DFT results

Ge$_{7}$S$_{2}$Se$_{5}$ (space group R$\bar{3}$m, rhombohedral) | MACE-MPA-0 (machine-learned potential) | bulk modulus: 64 GPa
SrCeCuO4 (space group I4mm), at 5 GPa | PBE | volume: 13 Å³/atom
In2GaSb2P (space group Imm2) | MACE-MPA-0 (machine-learned potential) | energy of formation: -0.1 eV/atom
TiSnPb$_{2}$S$_{6}$ (space group Amm2, orthorhombic) | HSE06 | calculated smallest direct gap: 2.265 eV
ordered Ga$_{0.25}$Al$_{0.75}$N (space group Pm, monoclinic), +1.5% biaxial strain in the (001) plane | PBEsol | lattice constant a: 5.119 Å | lattice constant b: 3.177 Å | lattice constant c: 5.367 Å | density: 3.933 g/cm³ | mean distance to the nearest neighbour: 1.905 Å | shortest distance from Ga to its first shell of neighbours: 1.947 Å
CsGeI$_{2}$Br (space group Pmmm, orthorhombic), -2% uniaxial strain along [100] | PET-MAD-S 1.6 (machine-learned potential) | volume: 39 Å³/atom
HfK$_{2}$F$_{6}$ (space group Fm$\bar{3}$m, cubic) | PET-OMat-S (machine-learned potential) | volume: 19 Å³/atom
BiSbSe$_{3}$, free-standing 2D crystal | r2SCAN (remark: doubtful) | hole mass (harmonic mean over directions): 1.067 m_e
SnMgN$_{2}$ (space group R$\bar{3}$m, rhombohedral) | r2SCAN (remark: doubtful: it includes the strain energy of another functional's geometry) | energy of formation: -0.4 eV/atom
B3PAsSb (space group P3m1) | PBE+D3 | mean electron mass: 0.32 m_e
WTiO$_{5}$ (space group Pmc2$_{1}$, orthorhombic) | HSEsol | calculated band gap: 3.6 eV
B5P3As2 (space group R3m), +2% biaxial strain in the (0001) plane | r2SCAN | lattice constant a: 3.343 Å | lattice constant c: 40.01 Å | density: 3.819 g/cm³ | mean distance to the nearest neighbour: 1.995 Å | shortest distance from P to its first shell of neighbours: 1.951 Å | longest distance from P to its first shell of neighbours: 2.032 Å
Zn2GaAl3O8 (space group Cm), -1.5% biaxial strain in the (001) plane | PBE | energy relative to the unstrained cell: 3.687 meV/atom | mean in-plane stress, positive in tension: -3.615 GPa
ZrSiO$_{4}$ (space group P$\bar{6}$m2, hexagonal), on the lattice of GeSiO4 | r2SCAN | mean distance to the nearest neighbour: 1.584 Å | mean distance from the Zr site to its 4 nearest neighbours: 1.808 Å
Se (space group P3$_{1}$21, trigonal), +1% uniaxial strain along [11-20] | r2SCAN+D3(BJ) (remark: doubtful: it relaxed to a cell whose proportions differ from the given one's by over 8%) | calculated band gap: 1.1 eV; vs lab value: unstrained Se (hexagonal, P3121): band gap = 1.77 eV
TaSiC2 (space group P3m1) | PBE | density of states within about 0.2 eV of the Fermi level: 0.211 states/eV per atom